compound  case  method  remark  infrared intensity (per cell, field normal to the surface) [km/mol]
α-cristobalite SiO2(101) with 4.9 single silanols per nm²  band of the antisymmetric deformation of CH3 bonded to O (4 modes per cell) at the reacting site after the step O-Hf(OMe)3* → O-HfH(OMe)2* + H2C=O (earlier: Hf(OMe)4 monomer binds at O-H and loses OMe as MeOH), 1.6 nm² cell  rev-vdW-DF2  not checked against measurements; the product may have lower forms  9.5